Simulation summary

According to DFT (PBE), trigonal InScYN3 (space group P3m1) has a bulk modulus of 169 GPa. At the optB88-vdW level, an ultrathin sheet of WTe2 shows a lowest optical phonon at the zone centre (negative if imaginary) of 117.8 cm⁻¹. At the DFT (LDA) level, hexagonal TaC (space group P-62m) shows a bulk modulus of 290 GPa. As measured, TaC (Fm-3m) has a bulk modulus of 330 GPa. According to DFT (PBEsol), nantokite (CuCl) (+0.75% isotropic strain within the (110) plane) has an energy relative to the unstrained cell of 0.277 meV/atom and a mean in-plane stress, positive in tension of 0.311 GPa. At the DFT (PBEsol) level, tetragonal SiGe (space group I-4m2) shows a lattice constant a of 3.932 Å, a lattice constant c of 16.65 Å, a density of 3.898 g/cm³, a mean distance to the nearest neighbour of 2.396 Å and a shortest distance from Si to another atom of 2.374 Å. According to DFT (PBEsol), beta-NaS (-3% isotropic strain within the (11-20) plane) has a lowest optical phonon at the zone centre (negative if imaginary) of 70.27 cm⁻¹. At the DFT (PBEsol) level, NaAgLu2O4 (space group I-4m2) shows a density of 8.769 g/cm³, a lattice constant a of 4.467 Å, a lattice constant c of 10.34 Å and a mean distance from the Ag site to its 4 nearest neighbours of 2.264 Å. According to DFT (r2SCAN), tetragonal Sn2SrPbO6 (space group P4/mmm) has a calculated band gap of 1.76 eV.